Crystal	Space group	System	Functional	Remark	Result
TeSO4	C2/c, #15	at 8 GPa	r2SCAN+D3(BJ)	doubtful	hole mass (harmonic mean over directions) 1.736 m_e
Zr3Pt2NiGe3	P3m1, #156	on the lattice of Ti3Pt2NiGe3	r²SCAN	-	mean electron mass 1.13 m_e